First-principles data

hybrid DFT (HSE06) predicts that an interstitial Mo atom in 4H-SiC in P6_3mc, hexagonal (4H, q = +3, S = 3/2, approx. C_3v) (remark: the ground state is unsure) has a combined contribution of all carbon atoms to the net spin magnetisation of 1.10 electrons, a combined contribution of all molybdenum atoms to the net spin magnetisation of 1.54 electrons and a combined contribution of all silicon atoms to the net spin magnetisation of 0.35 electrons.